{"compound": "Fe2Co2Ni", "space_group": "I4mm", "system": "(100) surface, 3.7 Å film", "method": "r2SCAN meta-GGA", "net moment [μB/atom]": 2.16}
{"compound": "Al7Co3Ni2Pt2", "space_group": "P2/m, No. 10", "method": "r2SCAN meta-GGA", "net moment [μB/atom]": 0.25}
{"compound": "CrFeSiV(110) surface", "space_group": "F-43m, No. 216", "system": "6.0-Å-thick slab", "method": "DFT (PBEsol)", "net moment [μB/atom]": 0.50}
{"compound": "Co2Ge2Ni(11-20) surface", "space_group": "P-6m2, No. 187", "system": "5.8-Å-thick slab", "method": "DFT (PBEsol)", "remark": "not the ground state", "net moment [μB/atom]": 0.36}
{"compound": "AcCuF6(11-20) surface", "space_group": "R-3m, No. 166", "system": "3.6-Å-thick slab", "method": "HSE06 hybrid DFT", "net moment [μB/atom]": 0.25}
{"compound": "HfSe3TeV", "space_group": "Cm, No. 8", "system": "2D sheet, N = 2 layers", "method": "HISS", "net moment [μB/atom]": 0.27}
{"compound": "Pt3S3Se7V2", "space_group": "Cm, No. 8", "system": "2D sheet, 1 layer thick", "method": "r²SCAN+D3(BJ)", "net moment [μB/atom]": 0.13}
{"compound": "EuGeLi2S4(100) surface", "space_group": "I-42m, No. 121", "system": "9.7-Å-thick slab", "method": "r2SCAN meta-GGA", "net moment [μB/atom]": 0.88}